DFT-r2SCAN run on V2Ru2Co3Pt (Fmmm) finished: volumetric mass density = 11.46 g cm⁻³, average distance from each atom to its closest neighbor = 2.550 angstrom, cell length a = 7.153 angstrom, b = 7.273 angstrom, cell parameter along the c axis = 7.532 angstrom, avg. distance from Pt to its 12 NNs = 2.588 angstrom
DFT-r2SCAN run on Mn4AlIn3 (I4/mmm) finished: volumetric mass density = 7.084 g cm⁻³, average distance from each atom to its closest neighbor = 2.883 angstrom, cell length a = 5.902 angstrom, cell parameter along the c axis = 7.958 angstrom, avg. distance from Al to its 12 NNs = 2.906 angstrom, avg. distance from In to its 12 NNs = 2.906 angstrom
DFT-HSE06 run on Na3As-type K3As (P63/mmc) finished: volumetric mass density = 2.121 g cm⁻³, average distance from each atom to its closest neighbor = 3.376 angstrom, cell length a = 5.811 angstrom, cell parameter along the c axis = 10.29 angstrom, mean As-site bond distance (CN = 11) = 3.596 angstrom; vs measured: density 2.14 g/cm³ (hexagonal, calculated density), a = 5.794, c = 10.242 Å (hexagonal)
DFT-r2SCAN run on WFe2ScN (P4/mmm) finished: volumetric mass density = 9.056 g cm⁻³, average distance from each atom to its closest neighbor = 2.172 angstrom, cell length a = 3.999 angstrom, cell parameter along the c axis = 4.064 angstrom, mean W-site bond distance (CN = 2) = 2.032 angstrom
DFT-r2SCAN run on Cs2SrZn2SeS3 (Cm) finished: volumetric mass density = 4.193 g cm⁻³, average distance from each atom to its closest neighbor = 2.669 angstrom, cell length a = 16.14 angstrom, b = 4.158 angstrom, cell parameter along the c axis = 8.266 angstrom, β (conventional cell) = 109.8 deg
DFT-r2SCAN run on Ca2AuP (R3m) finished: volumetric mass density = 4.741 g cm⁻³, average distance from each atom to its closest neighbor = 2.913 angstrom, cell length a = 4.211 angstrom, cell parameter along the c axis = 21.08 angstrom, mean Ca-site bond distance (CN = 6) = 3.010 angstrom
DFT-HSE06 run on Li2SnGeSe2S2 (Fmm2) finished: volumetric mass density = 3.872 g cm⁻³, average distance from each atom to its closest neighbor = 2.393 angstrom, cell length a = 9.481 angstrom, b = 9.616 angstrom, cell parameter along the c axis = 8.040 angstrom, mean Sn-site bond distance (CN = 8) = 3.226 angstrom
DFT-r2SCAN run on Ta2V3Mo (R-3m) finished: volumetric mass density = 10.96 g cm⁻³, average distance from each atom to its closest neighbor = 2.675 angstrom, cell length a = 5.097 angstrom, cell parameter along the c axis = 12.34 angstrom, mean Mo-site bond distance (CN = 6) = 2.528 angstrom
DFT-HSE06 run on ZnGa2SiP4 (I-42m) finished: volumetric mass density = 3.751 g cm⁻³, average distance from each atom to its closest neighbor = 2.300 angstrom, cell length a = 5.435 angstrom, cell parameter along the c axis = 10.69 angstrom, avg. distance from P to its 4 NNs = 2.342 angstrom
DFT-r2SCAN run on CdZn2S2Te (Imm2) finished: volumetric mass density = 4.974 g cm⁻³, average distance from each atom to its closest neighbor = 2.445 angstrom, cell length a = 4.058 angstrom, b = 4.120 angstrom, cell parameter along the c axis = 17.37 angstrom, mean Cd-site bond distance (CN = 4) = 2.662 angstrom
DFT-r2SCAN run on Pt2CuIn (Pmmm) finished: volumetric mass density = 15.31 g cm⁻³, average distance from each atom to its closest neighbor = 2.727 angstrom, cell length a = 2.941 angstrom, b = 3.639 angstrom, cell parameter along the c axis = 5.763 angstrom, shortest Pt nearest-neighbor distance = 2.705 angstrom
DFT-r2SCAN run on Sn4Ge3Pb3 (R3m) finished: volumetric mass density = 6.546 g cm⁻³, average distance from each atom to its closest neighbor = 2.716 angstrom, cell length a = 4.541 angstrom, cell parameter along the c axis = 56.01 angstrom, avg. distance from Pb to its 4 NNs = 2.848 angstrom